At the r2SCAN+rVV10 level, ScVO4 (Cmcm, no. 63) shows a formation energy of -3.16 eV/atom.
At the DFT code (PBEsol) level, Si: silicon with 2 C, 1 N and 1 H added, and 1 Si removed, structure f2e098 shows an energy referenced to the starting point of -3.91 eV.
According to VASP (PBEsol with hybrid band edges), 36% AlAs-alloyed GaAs:Be (N_Be = 10^19.9 cm⁻³, T_growth = 900 °C, anion share = 0.7) has a log10 of the p-type carrier density in 1/cm³ of 19.59 and a supersaturation in energy terms of -0.0799 eV.
According to r2SCAN+rVV10, RbLiSe (P4/nmm, no. 129) has a formation energy of -1.39 eV/atom.
According to r2SCAN+rVV10, K2MgTe2 (Ibam, no. 72) has a mean atomic volume of 37.0 Å³ per atom.
According to r²SCAN, calcite-type ScBO3 (R-3c) has a self-trapping energy for holes of 0.73 eV and a position of the hole polaron level relative to the valence band edge of 1.99 eV.
According to r²SCAN, Re5Si3 (I4/mcm) has a computed band-gap energy of 0.00 eV.
According to r²SCAN, Ba2Pd2Sn (C2/c, no. 15) has a total magnetic moment per atom of 0.00 μB per atom.
According to r²SCAN, Y10Mg11Ga12O44 (P-1, no. 2) has a computed band-gap energy of 3.60 eV.
At the G0W0 from r2SCAN level, ScAl3C3 (P6_3/mmc, no. 194) (start: r²SCAN) shows a min. Eg^dir (G0W0, r2SCAN start) of 2.46 eV and a ΔEg (direct minus fundamental, G0W0 from r²SCAN) of 1.48 eV.
At the HSE06 defect energies in mass action level, 4H-SiC with aluminum and tin doping concentrations of 10^20.5 and 10^17.2 cm^-3, respectively, grown at 2200 °C, an anion share of 1 and a hydrogen pressure of 10^−1 bar (remark: hydrogen from H2 or its compound with the anion, whichever gives it the lower chemical potential; in holes, at the solubility limit) shows a log10 of the doping limit in cm⁻³ of 19.38.
According to PET-MAD, by classical dynamics, orthorhombic SrPbO3 (Pnma) (element: O, temperature: 1200, vacancies: 2) has an O diffusion activation energy Ea (2% of O sites vacant, MD with a universal MLIP) of 0.56 eV.
According to r²SCAN, GdTaO4 (P2/c, no. 13) has a formation energy of -3.51 eV/atom.
At the r2SCAN+rVV10 level, a (001) slab of Cs2Ru3Rh3P5 (Imm2, no. 44) (another cut of the same face) shows a surface formation energy of 0.70 J/m^2.
At the r2SCAN+rVV10 level, CdTeO4 (P2_1/c, no. 14) shows a mean atomic volume of 12.4 Å³ per atom.
According to PBE, CaBeSi (P6_3/mmc, no. 194) has a formation energy of -0.34 eV/atom.
At the BEEF-vdW against the same mixture level, Li2PtAs (F-43m, no. 216) (compare: mixture) shows an E(compound) − E(competing-phase mixture) in BEEF-vdW of 60 meV per atom.
According to r2SCAN+rVV10, ScZr2Po4Te2 (P2/m, no. 10) has a formation energy of -0.89 eV/atom.
According to r²SCAN, La3Fe4Si4 (I4/mmm, no. 139) has a computed band-gap energy of 0.00 eV.
According to PBE, the (100) surface of PdPtBe2 (Fm-3m) has a vacuum work function of 4.47 eV.
At the r²SCAN level, UZrB24 (R-3m, no. 166) shows a mass per unit volume of 4.77 g/cm^3, an energy relative to competing phases of 12 meV per atom, a cohesive energy of the solid of 6.39 eV/atom and a density of states at the Fermi energy of 0.11 per eV per atom.
At the r²SCAN level, NiGe2 (Cmce, no. 64) shows a mean atomic volume of 14.8 Å³ per atom.
At the r2SCAN+rVV10 level, Gd2Sb (I4/mmm, no. 139) shows a formation energy of -1.02 eV/atom.
At the PBE level, BaSrIr (F-43m) shows a total magnetic moment per atom of 0.00 μB per atom.